DFT results

HSE06 hybrid DFT predicts that the point defect V_Cu^{×} (next to 9 Cu and 3 Rh) in Cu5Rh [R32, No. 155] (24-atom simulation cell) has a mean density of states in a window of roughly ±0.4 eV centred on E_F of 0.309 states/eV per atom.